Simulation summary

| formula | case | method | remark | result |
|---|---|---|---|---|
| clean (110) surface of tungsten | reaction [C6H5N3]* + Mo(CO)6 → [C6H5N3]Mo(CO)5* + CO at a full inhibitor layer of benzotriazole (bound by benzotriazole → C6H5N3*; 2.0 per nm²), supercell area 1.48 nm², p_gas = 10 Pa | transition-state theory on rev-vdW-DF2//r2SCAN+rVV10 | not checked against measurements; with estimated vibrations | log10 of the site-normalised net rate (s⁻¹) at 150 °C, parallel reactions not considered -12.4; log10 of the site-normalised net rate (s⁻¹) at 250 °C, parallel reactions not considered -10.5; log10 of the site-normalised net rate (s⁻¹) at 350 °C, parallel reactions not considered -9.2 |
| OH-terminated amorphous TiO2 (4.1 OH nm⁻²) | reaction C5H13O3Si* + H2 → C5H14O3Si + H* at a full inhibitor layer of trimethoxy(propyl)silane (bound by Si(nPr)(OMe)3 + H* → SiC5H13O2* + CH4O; 2.0 per nm²), supercell area 1.46 nm², p_gas = 10 Pa | transition-state theory on HSE06-D3(BJ)//r2SCAN+rVV10 | r2SCAN+rVV10 missed its lab check on layers' densities and losses; one patch of a glass that a learned potential made; the loss may only thin the layer; with estimated vibrations | log10 of the site-normalised net rate (s⁻¹) at 150 °C, parallel reactions not considered -20.6; log10 of the site-normalised net rate (s⁻¹) at 250 °C, parallel reactions not considered -15.4; log10 of the site-normalised net rate (s⁻¹) at 350 °C, parallel reactions not considered -12.5; log10 of the site-normalised net rate (s⁻¹) at 450 °C, parallel reactions not considered -10.4 |
| OH-terminated amorphous HfO2 (6.7 OH nm⁻²) | reaction Hf(NMe2)4 → HfC8H24N4(H)* (in which the surface's O-H bond parts, with what it took from the surface in brackets; Hf(NMe2)4 = tetrakis(dimethylamido)hafnium) at a full inhibitor layer of hexafluoroacetylacetone (enol) (bound by Hhfac + OH* → C5HO2F6* + H2O; 2.5 per nm²), supercell area 1.19 nm², p_gas = 10 Pa | transition-state theory on optB88-vdW//r2SCAN+rVV10 | not checked against measurements; an unconfirmed saddle; one patch of a glass that a learned potential made; other bonds change too; the product can fall back, so it assumes a further step that takes 1 s; with estimated vibrations | log10 of the site-normalised net rate (s⁻¹) at 150 °C, parallel reactions not considered -15.9; log10 of the site-normalised net rate (s⁻¹) at 250 °C, parallel reactions not considered -16.9; log10 of the site-normalised net rate (s⁻¹) at 350 °C, parallel reactions not considered -17.5 |
| H/Si0.5Ge0.5(100)-(2×1) (two H per dimer, one on each atom) | reaction PCl3 → PCl2* + Cl* (opening one of the surface's Si-Ge bonds), supercell area 1.22 nm², p_gas = 10 Pa | transition-state theory on r2SCAN+rVV10 | this method missed its lab check on sticking probabilities; a lower path may exist; one random arrangement of the alloy; with estimated vibrations | log10 of the site-normalised net rate (s⁻¹) at 150 °C, parallel reactions not considered -12.6; log10 of the site-normalised net rate (s⁻¹) at 250 °C, parallel reactions not considered -10.3; log10 of the site-normalised net rate (s⁻¹) at 350 °C, parallel reactions not considered -8.6; log10 of the site-normalised net rate (s⁻¹) at 450 °C, parallel reactions not considered -7.5 |
| Si(100) (2×1) reconstructed surface with every dimer atom capped by one H | reaction Si-H* + Hf(MeCp)2Me2 → Si-Hf(MeCp)2Me* + CH4 (Hf(MeCp)2Me2 = dimethylbis(methylcyclopentadienyl)hafnium), supercell area 1.18 nm², p_gas = 10 Pa | transition-state theory on ωB97M-V//r2SCAN+rVV10 | r2SCAN+rVV10 missed its lab check on sticking probabilities; crowded by its periodic images | log10 of the site-normalised net rate (s⁻¹) at 150 °C, parallel reactions not considered -9.0; log10 of the site-normalised net rate (s⁻¹) at 250 °C, parallel reactions not considered -7.6; log10 of the site-normalised net rate (s⁻¹) at 350 °C, parallel reactions not considered -6.7; log10 of the site-normalised net rate (s⁻¹) at 450 °C, parallel reactions not considered -6.0 |
| clean (0001) surface of ruthenium | reaction Mo(cht)(CO)3 → Mo(cht)(CO)2* + CO* (Mo(cht)(CO)3 = tricarbonyl(cycloheptatriene)molybdenum), supercell area 1.01 nm², p_gas = 10 Pa | transition-state theory on r2SCAN+rVV10 | this method missed its lab check on sticking probabilities; a higher saddle may lie on the way; a lower path may exist; the adsorbed molecule has a nearly broken bond; the product can fall back, so it assumes a further step that takes 1 s | log10 of the site-normalised net rate (s⁻¹) at 150 °C, parallel reactions not considered -2.0; log10 of the site-normalised net rate (s⁻¹) at 250 °C, parallel reactions not considered -1.5; log10 of the site-normalised net rate (s⁻¹) at 350 °C, parallel reactions not considered -1.1; log10 of the site-normalised net rate (s⁻¹) at 450 °C, parallel reactions not considered -0.8 |
| bare C54-TiSi2(001) | reaction [C6H6N]* + Hf(NMe2)4 → NMe2* + [C6H6N]Hf(NMe2)3 (Hf(NMe2)4 = tetrakis(dimethylamido)hafnium) at a full inhibitor layer of aniline (bound by aniline → C6H6N* + H*; 4.5 per nm²), 1.57 nm² cell, gas at 10 Pa | transition-state theory on rev-vdW-DF2//r2SCAN+rVV10 | not checked against measurements; a surface atom is drawn up, over an unknown barrier; an inhibitor lifts off the surface, over an unknown barrier; from a constrained structure, not a true saddle; the final products' energy is unknown; the slab has a lower form; with estimated vibrations | log10 of the site-normalised net rate (s⁻¹) at 150 °C, parallel reactions not considered -54.7; log10 of the site-normalised net rate (s⁻¹) at 250 °C, parallel reactions not considered -45.6; log10 of the site-normalised net rate (s⁻¹) at 350 °C, parallel reactions not considered -39.4 |
| clean (111) surface of copper | reaction [C6H5S]* + Ru(tmm)(CO)3 → [C6H5S]Ru(tmm)(CO)2* + CO (Ru(tmm)(CO)3 = tricarbonyl(trimethylenemethane)ruthenium) at a full inhibitor layer of benzenethiol (bound by PhSH → C6H5S* + ½ H2; 5.4 per nm²), supercell area 1.48 nm², p_gas = 10 Pa | transition-state theory on optB88-vdW//r2SCAN+rVV10 | not checked against measurements; from a constrained structure, not a true saddle; the final products' energy is unknown; with estimated vibrations | log10 of the site-normalised net rate (s⁻¹) at 150 °C, parallel reactions not considered -110.3; log10 of the site-normalised net rate (s⁻¹) at 250 °C, parallel reactions not considered -89.4; log10 of the site-normalised net rate (s⁻¹) at 350 °C, parallel reactions not considered -75.1 |
| OH-terminated amorphous SiO2 (4.1 OH nm⁻²) | reaction O-H* + RuO4 → O-RuO3(OH)* at a full inhibitor layer of methanesulfonic acid (bound by MeSO3H + OH* → CH3SO3* + H2O; 3.4 per nm²), less one molecule per cell,, supercell area 1.45 nm², p_gas = 10 Pa | transition-state theory on HSE06-D3(BJ)//r2SCAN+rVV10 | not checked against measurements; one patch of a glass that a learned potential made; the product can fall back, so it assumes a further step that takes 1 s; the slab has a lower form; with estimated vibrations | log10 of the site-normalised net rate (s⁻¹) at 150 °C, parallel reactions not considered -21.7; log10 of the site-normalised net rate (s⁻¹) at 250 °C, parallel reactions not considered -19.9; log10 of the site-normalised net rate (s⁻¹) at 350 °C, parallel reactions not considered -18.6 |
| clean TiN(100) | reaction Ru(tmm)(CO)3 → Ru(tmm)(CO)2* + CO* (Ru(tmm)(CO)3 = tricarbonyl(trimethylenemethane)ruthenium) at a full inhibitor layer of 1-hexyne (bound by BuCCH → C6H9* + ½ H2; 5.6 per nm²), less one molecule per cell,, supercell area 1.78 nm², p_gas = 10 Pa | transition-state theory on optB88-vdW//r2SCAN+rVV10 | not checked against measurements; a higher saddle may lie on the way; no saddle was found; the product can fall back, so it assumes a further step that takes 1 s; the products lie above the transition state; with estimated vibrations | log10 of the site-normalised net rate (s⁻¹) at 150 °C, parallel reactions not considered -11.4; log10 of the site-normalised net rate (s⁻¹) at 250 °C, parallel reactions not considered -11.8; log10 of the site-normalised net rate (s⁻¹) at 350 °C, parallel reactions not considered -12.1 |
| clean (110) surface of molybdenum | reaction Mo(NMe2)4 → C8H23MoN4* + H* (by C-H scission; Mo(NMe2)4 = tetrakis(dimethylamido)molybdenum) at a full inhibitor layer of bis(dimethylamino)dimethylsilane (bound by SiMe2(NMe2)2 → SiC6H17N2* + ½ H2; 2.0 per nm²), supercell area 1.54 nm², p_gas = 10 Pa | transition-state theory on optB88-vdW//r2SCAN+rVV10 | not checked against measurements; a product has no bond to the surface, and might desorb; assumes that the H is carried off; its electronic state is in doubt; the inhibitors move aside, over an unknown barrier; with estimated vibrations | log10 of the site-normalised net rate (s⁻¹) at 150 °C, parallel reactions not considered -15.4; log10 of the site-normalised net rate (s⁻¹) at 250 °C, parallel reactions not considered -13.4; log10 of the site-normalised net rate (s⁻¹) at 350 °C, parallel reactions not considered -12.1 |
| OH-terminated amorphous Ta2O5 (4.7 OH nm⁻²) | reaction O-H* + Ru(EtCp)(dmpd) → O-Ru(dmpd)* + EtCpH (Ru(EtCp)(dmpd) = (2,4-dimethylpentadienyl)(ethylcyclopentadienyl)ruthenium), supercell area 1.27 nm², p_gas = 10 Pa | transition-state theory on rev-vdW-DF2//r2SCAN+rVV10 | this method missed its lab check on sticking probabilities; one patch of a glass that a learned potential made; the product can fall back, so it assumes a further step that takes 1 s; the saddle may be that of another motion; the slab has a lower form; with estimated vibrations | log10 of the site-normalised net rate (s⁻¹) at 150 °C, parallel reactions not considered -6.9; log10 of the site-normalised net rate (s⁻¹) at 250 °C, parallel reactions not considered -8.3; log10 of the site-normalised net rate (s⁻¹) at 350 °C, parallel reactions not considered -9.1; log10 of the site-normalised net rate (s⁻¹) at 450 °C, parallel reactions not considered -9.3 |
| OH-terminated 4H-SiC(0001) (one OH per surface Si atom) | reaction O-H* + MoO2Cl2 → O-MoO2Cl* + HCl, supercell area 0.98 nm², p_gas = 10 Pa | transition-state theory on HSE06-D3(BJ)//r2SCAN+rVV10 | r2SCAN+rVV10 missed its lab check on sticking probabilities; a higher saddle may lie on the way; a lower path may exist; on the hexagonally stacked one of this polytype's two terraces | log10 of the site-normalised net rate (s⁻¹) at 150 °C, parallel reactions not considered -3.4; log10 of the site-normalised net rate (s⁻¹) at 250 °C, parallel reactions not considered -3.2; log10 of the site-normalised net rate (s⁻¹) at 350 °C, parallel reactions not considered -3.0; log10 of the site-normalised net rate (s⁻¹) at 450 °C, parallel reactions not considered -2.9 |
| amorphous Si3N4 with 4.3 NH2 and 4.3 NH per nm² | reaction [C5H7O2]* + Hf(OtBu)4 → OtBu* + [C5H7O2]Hf(OtBu)3 (Hf(OtBu)4 = tetrakis(tert-butoxo)hafnium) at a full inhibitor layer of acetylacetone (enol) (bound by Hacac + NH2* → C5H7O2* + NH3; 3.4 per nm²), 1.16 nm² cell, gas at 10 Pa | transition-state theory on ωB97M-V//r2SCAN+rVV10 | not checked against measurements; crowded by its periodic images; from a constrained structure, not a true saddle; its edge-sharing tetrahedra may be unusually reactive; one patch of a glass that a learned potential made; the final products' energy is unknown; the slab has a lower form; with estimated vibrations | log10 of the site-normalised net rate (s⁻¹) at 150 °C, parallel reactions not considered -76.6; log10 of the site-normalised net rate (s⁻¹) at 250 °C, parallel reactions not considered -63.3; log10 of the site-normalised net rate (s⁻¹) at 350 °C, parallel reactions not considered -54.2 |
| amorphous WO3 with 4.1 OH per nm² (a model of tungsten's native oxide) | reaction O-H* + Hf(OtBu)4 → O-Hf(OtBu)3* + tBuOH (Hf(OtBu)4 = tetrakis(tert-butoxo)hafnium), 1.46 nm² cell, gas at 10 Pa | transition-state theory on r2SCAN+rVV10 | this method missed its lab check on sticking probabilities; an upper limit; no saddle was found; one patch of a glass that a learned potential made | log10 of the site-normalised net rate (s⁻¹) at 150 °C, parallel reactions not considered 4.1; log10 of the site-normalised net rate (s⁻¹) at 250 °C, parallel reactions not considered 4.0; log10 of the site-normalised net rate (s⁻¹) at 350 °C, parallel reactions not considered 4.0; log10 of the site-normalised net rate (s⁻¹) at 450 °C, parallel reactions not considered 4.0 |
| OH-terminated amorphous Al2O3 (7.2 OH nm⁻²) | reaction O-H* + MoOCl4 → O-MoOCl3* + HCl at a full inhibitor layer of acetic acid (bound by AcOH + OH* → C2H3O2* + H2O; 5.4 per nm²), supercell area 1.11 nm², p_gas = 10 Pa | transition-state theory on rev-vdW-DF2//r2SCAN+rVV10 | not checked against measurements; one patch of a glass that a learned potential made; the reference layer relaxed to a lower form; the slab has a lower form; with estimated vibrations | log10 of the site-normalised net rate (s⁻¹) at 250 °C, parallel reactions not considered -21.7; log10 of the site-normalised net rate (s⁻¹) at 400 °C, parallel reactions not considered -17.0; log10 of the site-normalised net rate (s⁻¹) at 550 °C, parallel reactions not considered -13.9 |
| Cu2O(100) with a bridging OH density of 5.6 nm⁻², as a model of the native oxide on Cu | reaction Ru(EtCp)(NC4H4) → Ru(NC4H4)* + EtCp* (Ru(EtCp)(NC4H4) = (ethylcyclopentadienyl)(pyrrolyl)ruthenium), supercell area 1.43 nm², p_gas = 10 Pa | transition-state theory on HSE06-D3(BJ)//r2SCAN+rVV10 | r2SCAN+rVV10 missed its lab check on sticking probabilities; the product can fall back, so it assumes a further step that takes 1 s; with estimated vibrations | log10 of the site-normalised net rate (s⁻¹) at 150 °C, parallel reactions not considered -32.6; log10 of the site-normalised net rate (s⁻¹) at 250 °C, parallel reactions not considered -27.9; log10 of the site-normalised net rate (s⁻¹) at 350 °C, parallel reactions not considered -25.7; log10 of the site-normalised net rate (s⁻¹) at 450 °C, parallel reactions not considered -24.2 |
| hydroxylated ZrO2(-111) in the monoclinic phase, with 4.5 bridging OH/nm² | reaction O-H* + MoCp2H2 → O-MoH2(C5H5)* + CpH (MoCp2H2 = bis(cyclopentadienyl)dihydridomolybdenum), supercell area 1.33 nm², p_gas = 10 Pa | transition-state theory on optB88-vdW//r2SCAN+rVV10 | r2SCAN+rVV10 missed its lab check on sticking probabilities; includes a rearrangement of the surface | log10 of the site-normalised net rate (s⁻¹) at 150 °C, parallel reactions not considered -5.7; log10 of the site-normalised net rate (s⁻¹) at 250 °C, parallel reactions not considered -4.8; log10 of the site-normalised net rate (s⁻¹) at 350 °C, parallel reactions not considered -4.1; log10 of the site-normalised net rate (s⁻¹) at 450 °C, parallel reactions not considered -3.6 |
| bare WC(0001), ending in W | reaction aniline → C6H6N* + H* (by C-H scission), 0.88 nm² cell, gas at 10 Pa | transition-state theory on optB88-vdW//r2SCAN+rVV10 | r2SCAN+rVV10 missed its lab check on sticking probabilities; assumes that the H is carried off; with estimated vibrations | log10 of the site-normalised net rate (s⁻¹) at 150 °C, parallel reactions not considered -0.4; log10 of the site-normalised net rate (s⁻¹) at 250 °C, parallel reactions not considered 2.2; log10 of the site-normalised net rate (s⁻¹) at 350 °C, parallel reactions not considered 3.9; log10 of the site-normalised net rate (s⁻¹) at 450 °C, parallel reactions not considered 4.3 |